1. CO/Rh(111) with 9.9 CO nm⁻² preadsorbed, in-plane cell area 1.01 nm²: rev-vdW-DF2 shortest bond from adsorbate C to surface Rh 1.86 Å, C-O bond length within the adsorbate 1.15 Å